Simulation summary

Compound & Space group & System & Theory & Remark & Result \\
\hline
amorphous Ga-Zn mixed oxide with a molar Ga-to-Zn ratio of 1:2 & - & O atom (bonded to 2 Ga and 1 Zn at 1.84 to 1.95 Å), pristine structure from quench run 1 & r²SCAN & such values missed their lab check; a learned potential made the glass & quadrupole coupling C_Q of ¹⁷O 4.85 MHz; field-gradient asymmetry η 0.23 \\
monoclinic HfO2 & P21/c & Si on Hf's site next to interstitial H, charge 0, spin 1/2, about C1 symmetry, nucleus: Si with 3 O at 1.64 to 1.67 Å, part of the defect and with the most spin & DD-PBE0 on HSE06 geometries & this charge is never the stable one; the isotropic part lacks core polarization & isotropic ²⁹Si hyperfine coupling a -1099 MHz; axial ²⁹Si hyperfine coupling b (A∥ = a + 2b) -55.8 MHz \\
gas-phase dissociative ionization e⁻ + Hdmae → dmae + H⁺ + 2 e⁻ & - & parent molecule: 2-dimethylaminoethanol, dmae: 2-dimethylaminoethoxyl radical & CCSD(T)//ωB97X-D3(BJ) & - & thermochemical threshold energy at 0 K 18.10 eV \\
methylated amorphous SiO$_2$ with 2.8 Si-CH$_3$/nm² and 1.4 OH/nm² (model of SiOCH) & - & reaction O-H* + Ru(EtCp)2 → O-Ru(EtCp)* + EtCpH (Ru(EtCp)2 = bis(ethylcyclopentadienyl)ruthenium) at a full inhibitor layer of butyltrihydroxysilane (bound by Si(nBu)(OH)3 → SiC4H11O3* + H*; 2.8 per nm²), less one molecule per cell,, lateral cell area 1.45 nm², under 10 Pa of gas & transition-state theory on rev-vdW-DF2//r2SCAN+rVV10 & not checked against measurements; one patch of a glass that a learned potential made; the slab may have a lower form; with estimated vibrations & log10 of the rate constant of the reaction from the adsorbed state in s⁻¹ (250 °C) -13.4 \\
InGaZnO4 & P2/m & Al on Zn's site next to a vacancy of Zn, Ga and Zn ordered in rows, charge -1 & r²SCAN & such values missed their lab check & initial-state O 1s binding-energy shift from the perfect crystal (mean over 2 atoms 4.3 Å from the defect's centre) -0.54 eV \\
Ce-alloyed polar Pca2₁ ZrO$_2$ with Ce on 3.12% of cation sites & - & fully relaxed, one Zr$_{31}$CeO$_{64}$ special quasirandom structure (SQS), single-domain, x_1 along the long axis and x_3 along P, with P referenced to fluorite & r²SCAN & not checked against measurements & piezoelectric constant d33 -2.1 pm/V; piezoelectric constant d31 -3.8 pm/V; piezoelectric constant d32 -3.0 pm/V; piezoelectric constant d15 -3.5 pm/V; piezoelectric constant d24 8.7 pm/V; piezoelectric constant d33,f of a clamped film (along c) -4.09 pm/V \\
N-substituted m-phase ZrO$_2$ (P21/c) with an anion-site N fraction of 3.12% and a compensating O-vacancy fraction of 1.56% & - & clamping: polar-phase (001) plane at +2% biaxial strain, orientation: lowest in energy for this phase, cell: Zr$_{32}$O$_{61}$N$_2$ & r2SCAN+rVV10 & - & mean Bader charge of Zr 2.67 e; mean Bader charge of N -1.71 e; mean Bader charge of O -1.34 e \\
Zn and Si co-doped wurtzite AlN (8.33% and 8.33% of cation sites, respectively) & - & (0001) thin film under 0% biaxial strain, one quasirandom Al$_{40}$Zn$_4$Si$_4$N$_{48}$ supercell & PBEsol & the same calculation in r2SCAN+rVV10 missed its lab check & electromechanical coupling kt² 6.4 % \\
rutile TiO2 & P42/mnm & C on O's site, in the growth that favours it most, with chemical potentials relative to the elements of 0 eV for C and -3.71 eV for O & r2SCAN with HSE06 band edges & an unsure finite-size correction; not checked against measurements & formation energy with Fermi level at valence band top (charge +6) -12.78 eV; formation energy with Fermi level in mid gap -2.64 eV \\
O–Si bond cleavage in adsorbed SiO on Ru(10-15), leaving O* and Si* & - & - & rev-vdW-DF2 & this method missed its lab check; the saddle has no imaginary mode on a rigid slab & activation barrier from the adsorbed reactant 1.08 eV; energy of the transition state relative to the gas-phase reactant -3.10 eV \\
gas-phase dissociation GaMe2(OMe) → GaMe(OMe) + CH3 & - & - & B2GP-PLYP-D3(BJ)//ωB97X-D3(BJ) & not checked against measurements & bond dissociation energy at 0 K 3.12 eV \\
appearance of H⁺ from gaseous TeHF under electron impact (co-products: TeF + 2 e⁻) & - & - & r2SCAN-D4//ωB97X-D3(BJ) & not checked against measurements & thermochemical threshold energy at 0 K 16.19 eV \\
F_O in amorphous In-Ga-Zn-O (In:Ga:Zn = 2:3:1) & - & O site, first shell in the undefected cell: 2 Ga at 1.87, 2.04 Å + 2 In at 2.26, 2.41 Å & r²SCAN & a learned potential made the glass; not checked against measurements; one site in one model; may include the glass's own relaxation; in a larger cell the conduction band may take its electrons & transition level below conduction band (+1/-1) -1.03 eV \\
zinc-blende GeSi & F-43m & Ga on Si's site & r²SCAN & - & Bader charge of the Ga atom (defect charge -1) 0.35 e \\
AlN & - & Sn$_{Al}$, ground-state configuration in each charge state & DD-r2SCAN & not checked against measurements & lowest principal value of the elastic dipole (positive if it expands the crystal) (charge -1, Fermi level at the valence band top) 19.0 eV; middle principal value of the elastic dipole (positive if it expands the crystal) (charge -1, Fermi level at the valence band top) 19.8 eV; highest principal value of the elastic dipole (positive if it expands the crystal) (charge -1, Fermi level at the valence band top) 19.8 eV \\
the product complex of the gas-phase ligand exchange Hf(CH3O)4 + AlH3 → HfH(CH3O)3 + AlH2(CH3O) & - & singlet & ωB97X-D3(BJ) & - & Al-O distance (bond that the reaction forms) 1.82 Å; Al-O Mayer bond order (bond that the reaction forms) 0.67 \\